HSE06-D3(BJ) on r2SCAN+rVV10 geometries gives a bilayer of GaSe-type GaInS2 (S-Ga-In-S from the bottom) on SnSe2 sliding from AbC AbbA to AbC BccB stacking (stacking sequence read from the bottom up, capital letters denote anions, lattice-matched by strain) (remark: not checked against measurements) an electrostatic potential step change (top − bottom, in vacuum) of -0.7 mV and a switchable 2D polarization (half the absolute change in out-of-plane dipole moment per unit area) of 0.003 pC/m.

r2SCAN+rVV10 on rev-vdW-DF2 geometries predicts that an ordered monolayer of the sulfonic acid C8H18O3S (R-SO3H → RSO3* + H*, R = octyl, H* on a surface anion) on uncovered (0001) surface of the hexagonal phase of La2O3 (Γ = 3.74 molecules nm⁻², 2/cell) (remark: this kind of calculation missed its lab check; such changes were mostly too negative; includes a rearrangement of the surface) has a change in work function after coating, taken as the vacuum-level step with band bending neglected of -0.25 eV.

PBEsol ΔSCF on r2SCAN+rVV10 geometries predicts that a C atom (in C4H12NSi; bonded to 3 H and Si; one of 2 alike) of reacted SiMe3(NMe2) (split into C4H12NSi (on C and Si) and CH3 (on Si)) on 4H-SiC (11-20), clean (surface concentration Γ = 0.93 nm⁻²) (remark: its lab check passed, but had no case like this; other products may be lower) has an EB(C 1s) (adsorbate-free surface E_vac = 0, calibrated to one experimental line) of 290.07 eV and a C 1s BE shift from the substrate signal of 1.97 eV.

r2SCAN on HSE06 geometries gives Ga on In's site next to Mo on In's site in bixbyite In2O3 (Ia-3) (charge +2, spin 1/2, on the In site with 6 O at a mean 2.19 Å and the In site with 6 O at a mean 2.19 Å, about C1 symmetry, nucleus: In with 6 O at 2.11 to 2.30 Å, 3.37 Å from the atom with the most spin) (remark: the isotropic part lacks core polarization) an A_iso(¹¹⁵In) of 268 MHz and an anisotropic ¹¹⁵In hyperfine interaction constant b (A∥ = a + 2b) of 4.85 MHz.